* aqueous conversion of [Co(C2H8N2)(H2O)4]³⁺ (octahedral, singlet, ligand bound by 2 amine N) to [Co(C2H9N2)(OH)(H2O)4]³⁺ (octahedral, singlet, ligand bound by 1 amine N, protonated at amine N), balanced by liquid water; ligand, in any protonation state: ethylenediamine: LC-ωPBE-D3(BJ)/SMD//B3LYP-D4 with no outer waters (remark: not checked against measurements) standard ΔG at 25 °C 44.7 kJ mol⁻¹
* aqueous conversion of [Ru(C2H3O2)2(H2O)4]⁺ (octahedral, doublet, ligand bound by 2 carboxyl O) to [Ru(C2H3O2)2(H2O)3]⁺ (octahedral, doublet, ligand bound by 3 carboxyl O), balanced by liquid water; ligand, in any protonation state: acetate: ωB97M-V/SMD//B3LYP-D4 with no outer waters (remark: not checked against measurements) standard ΔG at 25 °C 10.4 kJ mol⁻¹